Simulation summary

When one H atom captured by the Al monovacancy in Mo<sub>3</sub>Al in #223 is calculated with r2SCAN+rVV10 on rescaled r2SCAN geometries (remark: not checked against measurements), the log10 of the vacancy concentration per host atom required to trap 50% of the H at 100 °C is -14.1, the log10 of the vacancy concentration per host atom required to trap 50% of the H at 400 °C is -8.1 and the log10 of the vacancy concentration per host atom required to trap 50% of the H at 800 °C is -5.3.

When H trapped at a vacancy of Al in Ta2AlC in P63/mmc is calculated with RPBE on rescaled r2SCAN geometries (remark: not checked against measurements), the log10 of the vacancy concentration per host atom required to trap 50% of the H at 100 °C is -15.9, the log10 of the vacancy concentration per host atom required to trap 50% of the H at 400 °C is -8.9 and the log10 of the vacancy concentration per host atom required to trap 50% of the H at 800 °C is -5.7.

We ran PBEsol on rescaled r2SCAN geometries on one H atom captured by the Nb monovacancy in NbC in #225 (remark: not checked against measurements) and found that its log10 of the vacancy concentration per host atom required to trap 50% of the H at 100 °C is -27.6, its log10 of the vacancy concentration per host atom required to trap 50% of the H at 400 °C is -15.6 and its log10 of the vacancy concentration per host atom required to trap 50% of the H at 800 °C is -10.0.

We ran PBEsol on rescaled r2SCAN geometries on one H atom captured by the Al monovacancy in NiAl in #221 (remark: not checked against measurements; the lone vacancy reconstructs, with one Ni atom moved from its own site to a site of Al) and found that its log10 of the vacancy concentration per host atom required to trap 50% of the H at 100 °C is -8.7, its log10 of the vacancy concentration per host atom required to trap 50% of the H at 400 °C is -4.9 and its log10 of the vacancy concentration per host atom required to trap 50% of the H at 800 °C is -3.1.

When one H atom captured by the Al monovacancy in TiAl<sub>3</sub> in #139 (minimum-energy site among the crystallographically distinct Al positions) is calculated with PBEsol on rescaled r2SCAN geometries (remark: not checked against measurements), the log10 of the vacancy concentration per host atom required to trap 50% of the H at 100 °C is -8.5, the log10 of the vacancy concentration per host atom required to trap 50% of the H at 400 °C is -5.3 and the log10 of the vacancy concentration per host atom required to trap 50% of the H at 800 °C is -3.7.

We ran PBEsol on rescaled r2SCAN geometries on one H atom captured by the P monovacancy in MoP in #187 (remark: not checked against measurements) and found that its log10 of the vacancy concentration per host atom required to trap 50% of the H at 100 °C is -13.3, its log10 of the vacancy concentration per host atom required to trap 50% of the H at 400 °C is -7.8 and its log10 of the vacancy concentration per host atom required to trap 50% of the H at 800 °C is -5.3.

We ran r2SCAN+rVV10 on rescaled r2SCAN geometries on H trapped at a vacancy of V in VN in P-6m2 (remark: not checked against measurements) and found that its log10 of the vacancy concentration per host atom required to trap 50% of the H at 100 °C is -8.5, its log10 of the vacancy concentration per host atom required to trap 50% of the H at 400 °C is -5.2 and its log10 of the vacancy concentration per host atom required to trap 50% of the H at 800 °C is -3.7.

When one H atom captured by the Al monovacancy in Al<sub>3</sub>Sc in #221 is calculated with r²SCAN (remark: not checked against measurements), the log10 of the vacancy concentration per host atom required to trap 50% of the H at 100 °C is -9.3, the log10 of the vacancy concentration per host atom required to trap 50% of the H at 400 °C is -5.3 and the log10 of the vacancy concentration per host atom required to trap 50% of the H at 800 °C is -3.5.

When one H atom captured by the Ir monovacancy in IrAl in #221 is calculated with PBEsol on rescaled r2SCAN geometries (remark: not checked against measurements; the real crystal is probably full of vacancies, unlike this ideal one), the log10 of the vacancy concentration per host atom required to trap 50% of the H at 100 °C is -12.1, the log10 of the vacancy concentration per host atom required to trap 50% of the H at 400 °C is -6.9 and the log10 of the vacancy concentration per host atom required to trap 50% of the H at 800 °C is -4.5.

When vacancy-trapped hydrogen in Pt in #225 is calculated with PBEsol on rescaled r2SCAN geometries (remark: not checked against measurements; run without spin, though r2SCAN would give the crystal moments), the log10 of the vacancy concentration per host atom required to trap 50% of the H at 100 °C is -8.0, the log10 of the vacancy concentration per host atom required to trap 50% of the H at 400 °C is -4.4 and the log10 of the vacancy concentration per host atom required to trap 50% of the H at 800 °C is -2.7.

We ran r²SCAN on one H atom captured by the N monovacancy in MoN in #62 (remark: not checked against measurements) and found that its log10 of the vacancy concentration per host atom required to trap 50% of the H at 100 °C is -31.3, its log10 of the vacancy concentration per host atom required to trap 50% of the H at 400 °C is -17.5 and its log10 of the vacancy concentration per host atom required to trap 50% of the H at 800 °C is -11.2.

We ran r²SCAN on one H atom captured by the Nb monovacancy in NbAl<sub>3</sub> in #139 (remark: not checked against measurements) and found that its log10 of the vacancy concentration per host atom required to trap 50% of the H at 100 °C is -4.0, its log10 of the vacancy concentration per host atom required to trap 50% of the H at 400 °C is -2.6 and its log10 of the vacancy concentration per host atom required to trap 50% of the H at 800 °C is -1.9.

We ran PBEsol on rescaled r2SCAN geometries on one H atom captured by the C monovacancy in W<sub>2</sub>C in #162 (minimum-energy site among the crystallographically distinct C positions) (remark: not checked against measurements) and found that its log10 of the vacancy concentration per host atom required to trap 50% of the H at 100 °C is -6.6, its log10 of the vacancy concentration per host atom required to trap 50% of the H at 400 °C is -3.6 and its log10 of the vacancy concentration per host atom required to trap 50% of the H at 800 °C is -2.2.

When one H atom captured by the Nb monovacancy in NbN in #187 is calculated with r2SCAN+rVV10 on rescaled r2SCAN geometries (remark: not checked against measurements), the log10 of the vacancy concentration per host atom required to trap 50% of the H at 100 °C is -10.5, the log10 of the vacancy concentration per host atom required to trap 50% of the H at 400 °C is -6.1 and the log10 of the vacancy concentration per host atom required to trap 50% of the H at 800 °C is -4.1.

When vacancy-trapped hydrogen in Cu in #225 is calculated with RPBE on rescaled r2SCAN geometries (remark: not checked against measurements), the log10 of the vacancy concentration per host atom required to trap 50% of the H at 100 °C is -3.9, the log10 of the vacancy concentration per host atom required to trap 50% of the H at 400 °C is -2.5 and the log10 of the vacancy concentration per host atom required to trap 50% of the H at 800 °C is -1.9.

When vacancy-trapped hydrogen in Ru in #194 is calculated with PBEsol on rescaled r2SCAN geometries (remark: not checked against measurements), the log10 of the vacancy concentration per host atom required to trap 50% of the H at 100 °C is -7.2, the log10 of the vacancy concentration per host atom required to trap 50% of the H at 400 °C is -4.1 and the log10 of the vacancy concentration per host atom required to trap 50% of the H at 800 °C is -2.7.

When one H atom captured by the Al monovacancy in AuAl<sub>2</sub> in #225 is calculated with r²SCAN (remark: not checked against measurements), the log10 of the vacancy concentration per host atom required to trap 50% of the H at 100 °C is -10.0, the log10 of the vacancy concentration per host atom required to trap 50% of the H at 400 °C is -5.5 and the log10 of the vacancy concentration per host atom required to trap 50% of the H at 800 °C is -3.5.

We ran r²SCAN on vacancy-trapped hydrogen in Al in #225 (remark: not checked against measurements) and found that its log10 of the vacancy concentration per host atom required to trap 50% of the H at 100 °C is -6.8, its log10 of the vacancy concentration per host atom required to trap 50% of the H at 400 °C is -3.9 and its log10 of the vacancy concentration per host atom required to trap 50% of the H at 800 °C is -2.6.

We ran PBEsol on rescaled r2SCAN geometries on one H atom captured by the N monovacancy in Ti<sub>2</sub>N in #136 (remark: not checked against measurements) and found that its log10 of the vacancy concentration per host atom required to trap 50% of the H at 100 °C is -5.5, its log10 of the vacancy concentration per host atom required to trap 50% of the H at 400 °C is -3.1 and its log10 of the vacancy concentration per host atom required to trap 50% of the H at 800 °C is -2.1.

When one H atom captured by the Ni monovacancy in Ni<sub>2</sub>Al<sub>3</sub> in #164 is calculated with PBEsol on rescaled r2SCAN geometries (remark: not checked against measurements), the log10 of the vacancy concentration per host atom required to trap 50% of the H at 100 °C is -4.1, the log10 of the vacancy concentration per host atom required to trap 50% of the H at 400 °C is -2.6 and the log10 of the vacancy concentration per host atom required to trap 50% of the H at 800 °C is -1.9.

When one H atom captured by the Ti monovacancy in Ti<sub>2</sub>AlN in #194 is calculated with PBEsol on rescaled r2SCAN geometries (remark: not checked against measurements), the log10 of the vacancy concentration per host atom required to trap 50% of the H at 100 °C is -4.7, the log10 of the vacancy concentration per host atom required to trap 50% of the H at 400 °C is -2.8 and the log10 of the vacancy concentration per host atom required to trap 50% of the H at 800 °C is -1.9.

We ran RPBE on rescaled r2SCAN geometries on one H atom captured by the N monovacancy in WN in #221 (remark: not checked against measurements) and found that its log10 of the vacancy concentration per host atom required to trap 50% of the H at 100 °C is -14.5, its log10 of the vacancy concentration per host atom required to trap 50% of the H at 400 °C is -8.3 and its log10 of the vacancy concentration per host atom required to trap 50% of the H at 800 °C is -5.4.

We ran RPBE on rescaled r2SCAN geometries on H trapped at a vacancy of Mo in Mo2C in Pbcn (remark: not checked against measurements) and found that its log10 of the vacancy concentration per host atom required to trap 50% of the H at 100 °C is -4.0, its log10 of the vacancy concentration per host atom required to trap 50% of the H at 400 °C is -2.3 and its log10 of the vacancy concentration per host atom required to trap 50% of the H at 800 °C is -1.6.

We ran RPBE on rescaled r2SCAN geometries on one H atom captured by the Si monovacancy in ZrSi<sub>2</sub> in #63 (minimum-energy site among the crystallographically distinct Si positions) (remark: not checked against measurements) and found that its log10 of the vacancy concentration per host atom required to trap 50% of the H at 100 °C is -13.8, its log10 of the vacancy concentration per host atom required to trap 50% of the H at 400 °C is -7.8 and its log10 of the vacancy concentration per host atom required to trap 50% of the H at 800 °C is -5.1.